Calculated properties

According to r2SCAN+rVV10, P_O in free-standing monolayer BiOCl (remark: not checked against measurements) has a formation energy when neutral (from black P and O2 gas) of 6.22 eV.
At the r²SCAN level, interstitial Rh in monoclinic HfO2 (minimum-energy configuration at every charge state) (remark: the supercell may bias an open shell's anisotropy; not checked against measurements) shows a ∂E^f/∂ε_biax, (001) plane, tensile ε > 0, q = +2, E_F = VBM of -130 meV/% and a slope of defect formation energy vs. tensile strain, uniaxial stress along [100], charge +2, Fermi level at the valence band edge of -23 meV/%.
At the LC-ωPBE-D3(BJ)/SMD//B3LYP-D4 level, the aqueous oxidation of the Ge-Si bond of Ge(OH)2-Si on an edge of a ten-atom cage cut from silicon and capped with H, as on a (100) face, with Si elsewhere (a cluster model of SiGe) by H2O2 (explicit solvation by 3 extra waters, 1 molar etchant, oxidation in more than one elementary step) (remark: this method missed its lab check; in ωB97M-V/SMD it lies below a neighboring minimum, so is no barrier from that side) shows a ΔG(TS2, Ge–Si cleavage + H transfer) vs. separated reactants at 25 °C of 67.8 kJ mol⁻¹.
According to HSE, a Si dangling bond (backed by one Ge, one O and one Si) near the interface of SiO2 on Si0.5Ge0.5(001) strained to Si (0.7 Å into the Si0.5Ge0.5 from interface 2, total charge 0, reaction: Si-H + H′2 → Si-H′ + HH′) (remark: one path at one site in one model; the reactants have a lower arrangement; this method missed its lab check) has an E_IS − [E(neutral passivated site) + E(H2, gas)] of 0.72 eV.